DFT results

Ca2Zn3Ga4Si [P-4m2, #115] / HSE06 / electronic DOS in a window of about ±0.4 eV centered on the Fermi energy: 0.201 states/eV per atom
SnPt2STe5 [Cm, #8] / r2SCAN+D3(BJ) / electronic DOS in a window of about ±0.4 eV centered on the Fermi energy: 0.264 states/eV per atom